When an O atom (bonded to 1 In and 3 Zn at 1.96 to 2.14 Å) in amorphous InGaZnO4 of low density (5.24 g/cm³) (defect-free, quenched sample 4) is calculated with HSE06 on r2SCAN geometries (remark: such values missed their lab check; a learned potential made the glass), the NQCC C_Q for ¹⁷O is 2.35 MHz.